Computed values

With DFT (PBEsol), we obtain for AgAuSe$_{2}$ in C2/m (on the lattice of AgAuS2) (remark: without LO-TO splitting) a top optical phonon of 233 cm⁻¹.
Calculations on YMg$_{5}$Pd$_{3}$Zn$_{3}$ in Imm2 with HSE06 hybrid DFT yield an energy of formation of -0.49 eV per atom.
Calculations on Mg$_{5}$CdTeS$_{2}$Se$_{3}$ in Pmm2 with DFT (PBEsol) yield a longitudinal speed of sound in a polycrystal of 5.198 km/s, a transverse speed of sound in a polycrystal of 3.030 km/s and an elastic Debye temperature of 365.0 K.
Calculations on K$_{2}$Tl$_{3}$InI$_{6}$ in C2 with HLE16 (remark: doubtful) yield a mean electron mass of 0.65 electron masses.